- rubidium nickel phosphide RbNi2P2 in I4/mmm, no. 139: DFT-r2SCAN E_form -0.6 eV atom⁻¹
- LiMgHgIn in F-43m: DFT-r2SCAN width of the hyperbolic energy window 0.00 eV, C* value in CIELAB colour space 4, lightness in CIE L*a*b* colour space 89, color coordinate a* -4, yellowness (b*) -2, minimum ħω_p over polarizations 5.45 eV
- barium niobium oxide Ba2Nb5O9 in P4/mmm, no. 123: r2SCAN, for the best-conducting or the mean polarisation photon energy at which the imaginary part of the interband dielectric function reaches 1 (highest-conductivity polarization or polarization average) 0.57 eV
- Ti3N2H in R3m, no. 160: DFT-r2SCAN E_form -1.5 eV atom⁻¹
- cesium tantalum copper phosphide Cs5TaCu2P4 in P21/c, no. 14: DFT-r2SCAN volume 34 Å^3/atom
- BaSbS3 in P21/c, no. 14: DFT-HSE06 calculated minimum direct band gap 2.85 eV
- zinc iridium sulfide ZnIr2S4 in Fd-3m, no. 227: r2SCAN+rVV10 density 7.77 g/cm^3, energy above the lowest-energy combination of other phases 18 meV per atom, energy of cohesion 4.80 eV atom⁻¹
- strontium cadmium antimonide SrCd2Sb2 in P-3m1, no. 164: r2SCAN+rVV10 lowest Γ-point optical vibrational wavenumber 46 1/cm, highest Γ-point phonon frequency including LO–TO splitting 164 1/cm, average frequency of the IR-active modes 124 1/cm